Computed values

Compound & Symmetry & Case & Functional & Remark & Result & experiment \\
\hline
NaLiHfWO$_6$ & #146 & - & HSEsol & - & calculated E$_g$ 3.94 eV & - \\
indium aluminum phosphide (In$_3$Al$_2$P$_5$) & #119 & - & PET-OMAD-S (machine-learned potential) & - & elastic stiffness c44 45.13 GPa; Voigt-Reuss-Hill Poisson ratio ν$_{VRH}$ 0.294; theoretical Vickers hardness (H$_v$, empirical model) 5.189 GPa; longitudinal sound velocity v$_l$ (polycrystalline) 5.468 km/s; transverse sound velocity v$_t$ of the polycrystalline aggregate 2.952 km/s; elastic-constant Debye temperature T$_D$ 343.5 K & - \\
yttrium scandium indium nitride (YScInN$_3$) & #44 & (010) slab, 4.7 Å thick film & PBE & - & E$_{vac}$ − E$_{CBM}$ 2.49 eV & - \\
In$_5$P$_3$As$_2$ & #160 & (11-20) slab, 6.3 Å thick film & PET-OMat-S (machine-learned potential) & - & surface formation energy 0.54 J m⁻² & - \\
matlockite PbFCl & #129 & (100) slab, 4.0 Å thick film & PBE & - & surface formation energy 0.17 J m⁻² & - \\
BeBr2 & C2/c & B substituting for Be, 1 in 10 & PET-OMat-S (machine-learned potential) & doubtful: it includes the strain energy of another functional's geometry & ΔE$_{sub}$ 4.54 eV & - \\
AlB2-type yttrium diboride & #191 & neutral C interstitial defect (C$_{\mathrm{i}}$), (0001)-oriented, in-plane biaxial strain of -1%, supercell size 36 atoms & PBE & - & electronic density of states near the Fermi level (within about 0.4 eV) 0.312 states/eV per atom & - \\
fluorite calcium fluoride & - & (111) slab, 9.4 Å thick film & PBEsol & doubtful: it includes the strain energy of another functional's geometry & surface formation energy 0.43 J m⁻² & surface energy 0.45 J/m² (single crystal, (111) face, low temperature, cleavage) \\
Ge3SSeTe & P3m1 & (11-20) surface, 5.9 Å film & PBEsol & - & surface formation energy 0.43 J m⁻² & - \\
rock-salt hafnium nitride & - & (001) slab, 6.8 Å thick film & r²SCAN & - & workfunction 2.17 eV & HfN (Fm-3m): work function 3.7 eV \\
Hf3TiO8 & I-42m & neutral O vacancy (3-fold site), 24-atom cell & LDA & - & average outward breathing displacement of the defect's nearest neighbours -0.018 Å; maximum host-atom displacement Δr$_{max}$ 0.157 Å & - \\
Bi$_2$Se$_2$IBr & #31 & - & r²SCAN & - & harmonic mean of the directional hole effective masses 1.027 m0 & - \\
Ge$_2$Si$_3$C$_3$Sn$_2$ & #160 & (11-20) slab, 5.4 Å thick film & PBE & - & workfunction 4.72 eV & - \\
zirconium titanium nitride (ZrTi$_2$N$_3$) & #139 & neutral H interstitial defect (H$_{\mathrm{i}}$), 30-atom cell, μ$_i$ = μ$_i$(pure element) & PBE & doubtful: it includes the strain energy of another functional's geometry & formation energy E$_f$ 2.02 eV & - \\
MgGeN$_2$ (magnesium germanium nitride) & #156 & (11-20) slab, 8.0 Å thick film & revPBE+D3(BJ) & - & E$_{vac}$ − E$_{CBM}$ 3.63 eV & - \\
Pb$_5$S$_4$Se & #71 & (100) slab, 8.6 Å thick film & AM05 & - & calculated min. direct gap 1.419 eV & - \\